Calculated properties

compound; system; method; remark; mean Cl-Ta ICOHP (added Cl bonded to 2 Ta, with at least one of those over 0.6 Å above it) [eV]; mean Cl-Ta bond order ICOBI (added Cl bonded to 2 Ta, with at least one of those over 0.6 Å above it)
cubic TaN(100) + 20.8 Cl/nm² (adsorbed on the bare surface); lateral cell area of 0.77 nm²; r2SCAN+rVV10; "a rebuilt layer, which a real surface needn't reach; from a provisional projection; r2SCAN+rVV10's magnetism here may be an artefact; the slab may be too thin; the starting surface has a lower form"; -3.58; 0.47